We ran HSE06 with spin–orbit coupling on TaNiTe5 (Cmcm) and found that its undoped Seebeck coefficient with scattering by density of states (300 K) is -2 μV/K, its undoped Seebeck coefficient with scattering by density of states (600 K) is 2 μV/K and its undoped Seebeck coefficient with scattering by density of states (900 K) is -1 μV/K. We ran HSE06 on a complex of the O self-interstitial and a Nb atom occupying a Hf lattice site in baddeleyite-type hafnium oxide (remark: Nb_Hf–O_i(+1) is lower with its parts further apart) and found that its net spin moment (charge +1) is 0 μB.